## am-InGaZnO4, In atom (bonded to 5 O; 2.72 Å from the defect) at interstitial H (charge -1; as H on metal; nearest metals Zn at 1.6 Å, Zn at 1.8 Å, In at 2.7 Å, In at 2.7 Å and Zn at 3.2 Å)
DFT (r2SCAN) results
remark: such values missed their lab check, which had only other elements; a learned potential made the glass; usually not the lowest form at this charge; includes a lasting rearrangement of the glass
C_Q (e²qQ/h) of ¹¹⁵In: -191 MHz
electric field gradient asymmetry parameter: 0.65